Calculated properties

hydrogenated amorphous silicon carbon nitride (SiCN:H) with 39 at.% H (model composition Si36N22C28H54), reaction Si-N + H2 → Si-H + H-N of one molecule with one Si-N bond, one site chosen for a low TS energy: bond length 1.79 Å, Si under attack bound to 1 N and 3 C, departing N bound to 3 Si at 106° and 115° from the bond / r2SCAN on r2SCAN+rVV10 geometries (remark: not checked against measurements; the glass is a bond-switching model) / energy of the molecule beside the bond before it reacts (relative to the free gas and the empty glass) -0.03 eV
amorphous Si3N4 with 4.3×10¹⁴ cm⁻² NH2 and 4.3×10¹⁴ cm⁻² NH, reaction [C11H19O2]* + MoCl5 → Cl* + [C11H19O2]MoCl4 at a full inhibitor layer of 2,2,6,6-tetramethyl-3,5-heptanedione (enol) (bound by Hthd + NH2* → C11H19O2* + NH3; 1.7 per nm²), less one molecule per cell,, 1.16 nm² surface unit cell / rev-vdW-DF2//r2SCAN+rVV10 (remark: not checked against measurements; its edge-sharing tetrahedra may be unusually reactive; one patch of a glass that a learned potential made; the reference layer relaxed to a lower form; the slab has a lower form) / reaction energy (from the separated reactants to the separated products) -0.79 eV
hydrogen-occupied oxygen vacancy (one H) in a-In-Ga-Zn-O, metal atomic ratio In:Ga:Zn = 2:1:1, charge: +1, H–Zn bonds: 1.65 Å and 1.81 Å, nearest O to H: 2.72 Å / r2SCAN (remark: a learned potential made the glass; this method's wavenumbers just missed their lab check) / highest harmonic wavenumber of H 1440 cm-1 / Bader charge of H -0.45 e
W(110) with its terrace covered by 8.0 O per nm², etch step *WO + *O → WO2(g) (the W is an adatom, and takes O from the terrace), surface unit cell of 1.13 nm² / r2SCAN+rVV10 (remark: not checked against measurements) / activation barrier 0.36 eV / reverse barrier (from the adsorbed products) 0.27 eV / overall barrier (largest rise from any state to a later one, desorption included) 5.69 eV
gaseous SbClBr, name: bromochloroantimony / ωB97M-V//ωB97X-D3(BJ) (remark: not checked against measurements) / vertical ionization energy 8.33 eV / adiabatic ionization energy 8.24 eV / vertical electron affinity 1.72 eV
InGaZnO4 (amorphous), In atom (bonded to 6 O; 3.83 Å from the defect) at interstitial H (charge -1; as H on metal; nearest metals Zn at 1.7 Å, Ga at 1.9 Å, In at 3.0 Å, In at 3.3 Å and Zn at 3.4 Å) / r2SCAN (remark: such values missed their lab check, which had only other elements; a learned potential made the glass; usually not the lowest form at this charge) / quadrupole coupling C_Q of ¹¹⁵In 155 MHz / field-gradient asymmetry η 0.60
anatase TiO2, F_{O} / r2SCAN with HSE06 band edges + a hydrogenic model with r2SCAN's band mass (remark: the host's gap is unsure; this method missed its lab check) / transition level above valence band (+1/0) 3.63 eV / transition level below conduction band (+1/0) 0.00 eV
m-HfO2(001), clean surface, etch step CCl4(g) → CCl3 (near the surface, with no covalent bond to it) + Cl (on 2 Hf), where the CCl3 is held as a cation (CCl4 breaking its C-Cl bond), surface unit cell of 1.06 nm² / RPBE//r2SCAN+rVV10 (remark: not checked against measurements; the surface is metastable, as it has a lower form) / activation barrier (from the adsorbed state) 0.70 eV / transition-state energy (relative to the separated reactants) 1.08 eV / overall barrier (largest rise from any state to a later one) 1.11 eV
Al1 N1, As_{i}, net charge -1 e / r2SCAN (remark: rough, as an atom is too loosely held to be harmonic) / stretching force constant between As and N (the nearest N) 20.0 eV/Å² / stretching force constant between As and Al (the nearest Al) 16.0 eV/Å² / stretching force constant between As and Al (the 2nd nearest Al) 14.2 eV/Å² / stretching force constant between As and Al (the 3rd to 4th nearest Al) 4.1 eV/Å²
Ti(NH2)(HI)I3 adsorbed on N/Ti-terminated TiN(100) / optB88-vdW//rev-vdW-DF2 (remark: the same calculation in rev-vdW-DF2 missed its lab check; a pose with a barely broken bond is lower; some starts fell apart, so it may be short-lived) / formation energy (against Ti(s), HI(g), NH3(g) and H2(g)) -7.40 eV
Ti-doped t-Hf0.5Zr0.5O2 (P42/nmc, 6.25% Ti on cation sites), Hf15Zr15Ti2O64 SQS supercell, one configuration, matched to the polar phase's (001) plane at -2% biaxial strain, own lowest-energy orientation / r2SCAN+rVV10 / effective coordination number of Ti 4.3 / mean bond length of Ti 1.894 Å / effective coordination number of Hf 6.8 / mean bond length of Hf 2.129 Å / effective coordination number of Zr 6.8 / mean bond length of Zr 2.139 Å
amorphous Al2O3 with 7.2 OH per nm², carrying the product of Mo(cht)(CO)3 → Mo(cht)(CO)2* + CO, reaction Mo(cht)(CO)2* + H2 → Mo(cht)(CO)(H2)* + CO, at a gas pressure of 10 Pa, in a 1.11 nm² simulation cell / transition-state theory on r2SCAN+rVV10 (remark: not checked against measurements; one patch of a glass that a learned potential made; the ligand could probably leave far faster unaided; the slab has a lower form) / log10 of the net rate per site in s⁻¹, ignoring competing reactions (150 °C) -16.3 / log10 of the net rate per site in s⁻¹, ignoring competing reactions (250 °C) -12.2 / log10 of the net rate per site in s⁻¹, ignoring competing reactions (350 °C) -9.4 / log10 of the net rate per site in s⁻¹, ignoring competing reactions (450 °C) -7.3
reaction NbOBr(g) → NbBr(g) + O(g) / CCSD(T)//ωB97X-D3(BJ) (remark: not checked against measurements; some of this molecule's thresholds have a large triples correction) / bond dissociation energy at 0 K 7.68 eV
copper–niobium neutral-atom pair in isolation, lowest-energy state found, ratio of the interatomic potential to the unscreened nuclear repulsion / scalar-relativistic r2SCAN (remark: not checked against measurements) / screening function (0.7 Å apart) 0.0226 / screening function (0.8 Å apart) 0.0147 / screening function (0.9 Å apart) 0.00987 / screening function (1 Å apart) 0.00673 / screening function (1.1 Å apart) 0.00460 / screening function (1.2 Å apart) 0.00311
bimolecular surface reaction of MoO2Cl2 and SiH3 adsorbates to MoO2Cl and SiH3Cl adsorbates on the (111) face of molybdenum / r2SCAN+rVV10//rev-vdW-DF2 (remark: the same calculation in rev-vdW-DF2 missed its lab check; only an estimate, as no saddle converged) / activation barrier from the separately adsorbed reactants 3.21 eV
tetragonal MgF2, La_{Mg} / DD-RSH-CAM (remark: this charge state isn't settled) / distance from the La atom to its nearest neighbour, F (charge -2) 2.31 Å / displacement of the La atom from the lattice site (charge -2) 0.39 Å / distance from the La atom to its nearest neighbour, F (charge -3) 2.39 Å / displacement of the La atom from the lattice site (charge -3) 0.53 Å